* BaCaRu2O8 (barium calcium ruthenium oxide) [R-3, no. 148]: r²SCAN DOS effective mass md* of the conduction band 10 m_e, conduction band effective density of states Nc at room temperature 7.9e+20 cm^-3, E(next same-spin CB) − E(lowest CB) 0.00 eV, mh* 14 m_e, hole density-of-states effective mass 13 m_e, valence-band effective DOS at room temperature 1.2e+21 cm^-3
* MgGeP [R-3m, no. 166]: r²SCAN Fermi-level DOS projected onto Ge 4s orbitals (per eV per Ge atom) 0.006, Fermi-level DOS projected onto Ge 4p orbitals (per eV per Ge atom) 0.051, Fermi-level DOS projected onto P 3p orbitals (per eV per P atom) 0.059
* LaY2 intermetallic [C2/m, no. 12]: r²SCAN average Bader volume per La atom 37.7 Å3, average Bader volume per Y atom 33.3 Å3
* η-Cu2In [P63/mmc, no. 194]: r²SCAN computed band gap Eg 0.0 eV